DFT results

The (010) surface of GdF3 (Pnma) (10.4 Å film) was studied in PBEsol, where its surface energy σ equals 0.53 J m⁻².

Cs4CrS4 (I-42m) was studied in PBEsol, where its largest on-site spin moment equals 1.851 μB.

Within OFR2, niobium platinum silicide (NbPtSi) (Pnma) (remark: doubtful: it includes the strain energy of another functional's geometry) is found to have a formation energy per atom of -0.81 eV per atom.

Within HSE06, FePd4CoPt3 intermetallic (Cm) (remark: doubtful: it includes the strain energy of another functional's geometry) is found to have a mixing energy relative to FePd4Pt4 and FePd4Co4 in the C2/m structure of -59.72 meV/atom.

Within PBEsol, the (100) surface plane of WPd8 intermetallic (I4/mmm) (8.2 Å film) is found to have a surface energy σ of 2.10 J m⁻².

Within PET-OMat-S (machine-learned potential), a neutral Au vacancy in Mg4Au2Ag3 (P-3m1) (36-atom cell, from the pure elements) is found to have a formation energy E_f of 1.55 eV.

The Bi_Mo defect (site 2 of 5) in ordered TaW0.5Mo2.5N4 (P3m1) (20% Bi) was studied in r2SCAN, where its DOS near E_F (about ±0.4 eV) equals 0.403 states/eV per atom.

YNbSn intermetallic (P4/nmm) was studied in LDA, where its DOS near E_F (about ±0.4 eV) equals 0.843 states/eV per atom.

Within HSE06, the (10-10) surface plane of tantalum manganese germanide (TaMnGe) (P-62m) (5.6 Å film) is found to have a calculated E_gap of 0.00 eV.

the AcHO2 (100) surface (P21/m) (8.7 Å film) was studied in r2SCAN, where its ionization potential (IP) equals 4.62 eV.

The Ga_Sn defect (next to 2 Au, 3 Cu and 6 U) in U2CuAuSn2 intermetallic (P-6m2) (25% Ga) was studied in MS-B86bl, where its DOS near E_F (about ±0.4 eV) equals 1.276 states/eV per atom, its degree of spin polarisation around E_F equals 44.96 %, its total spin magnetic moment of the cell equals 10.3 μB and its largest on-site spin moment equals 2.363 μB.

the dicopper tin trisulfide (010) surface (Fdd2) (17.1 Å film) was studied in HISS, where its electron affinity (EA) equals 4.71 eV.

Within HSEsol, a slab model of the (001) surface of Ti2MoGe2Si4 (about 13 Å thick (on the ordered crystal's own axes)) is found to have a WF of 3.75 eV.

The (110) surface plane of Ti3MoRh2 intermetallic (P4/mmm) (4.4 Å film) was studied in HSE12s (remark: doubtful), where its DOS near E_F (about ±0.2 eV) equals 0.798 states/eV per atom.

A nanosheet of Li2TeI6 (R-3) (1 layer) was studied in r²SCAN+D3(BJ), where its formation energy per atom equals -0.89 eV per atom.

Within HSE12s, Ag substituting for Pd (next to 12 Pd) in CoPd3 (P4/mmm) (1 in 24) (remark: doubtful) is found to have a total spin magnetic moment of the cell of 25.24 μB.

Sb substituting for S (site 1 of 2) in Ag2Al2S3Se (C2) (1 in 12) was studied in optB88-vdW, where its calculated maximum bandgap in the neighbourhood of the Fermi energy equals 0.900 eV and its calculated HOMO-LUMO energy gap ΔE_HL equals 0.000 eV.

The neutral Va_Te defect (site 1 of 3) in a sheet of ordered W0.5Mo0.5Se0.5Te1.5 (36-atom cell) was studied in WC (remark: doubtful), where its ionization potential (IP) equals 5.11 eV.

The neutral B_i defect in Sc6ZnIn intermetallic (P4/mmm) (32-atom cell) was studied in optB88-vdW (remark: doubtful: the cell, or its vacuum, may be too small for this result), where its DOS near E_F (about ±0.4 eV) equals 1.238 states/eV per atom.

Within r2SCAN, ordered K0.25Na0.75NbO3 (Im-3m) (remark: doubtful) is found to have an electron effective mass of 0.42 mₑ.

Within r2SCAN, the Na_Ca defect in calcium bismuth oxide (Ca4Bi6O13) (Pm) (1 in 8) is found to have a total spin magnetic moment of the cell of 1 μB and a largest on-site spin moment of 0.223 μB.

The Cl_Se defect (site 1 of 3) in ordered Hf0.5Ti0.5S1.25Se0.75 (Pm) (1 in 6) was studied in rVV10, where its substitution energy equals -1.04 eV.

Within PBEsol, the Ta_Mo defect (site 4 of 4) in ordered MoGe0.75Si1.25 (P4mm) (1 in 16) is found to have a DOS near E_F (about ±0.4 eV) of 0.200 states/eV per atom.

The (110) surface of ThSi2-type YSi2 (I41/amd) (5.5 Å film) was studied in r²SCAN+SOC, where its WF equals 3.89 eV. Measurements on YSi2 (phase not stated) find a work function of 3.26 eV.